{"formula": "ZrMoSn2S8", "sg": "C2/m", "case": "+1.2% uniaxial strain along [100]", "xc": "GAM", "density of states within about 0.4 eV of the Fermi energy [states/eV per atom]": 0.469}
{"formula": "Xe", "sg": "Fm-3m", "xc": "HSE06+D3", "unit cell dimension a [angstrom]": 6.601, "ρ_calc [g/cc]": 3.032, "average nearest-neighbor distance ⟨d_NN⟩ [angstrom]": 4.667, "measured": "a = 6.35 Å (fcc); Xe (solid, Fm-3m): density 3.78 g/cm³ (solid, cryogenic)"}
{"formula": "Y2Pt4ZnGa3", "sg": "P-4m2", "xc": "mBEEF", "density of states within about 0.2 eV of the Fermi energy [states/eV per atom]": 0.406}
{"formula": "BeZnPb2As4", "sg": "P1", "xc": "r2SCAN", "energy relative to the I-42m ordering [meV atom⁻¹]": 16.29}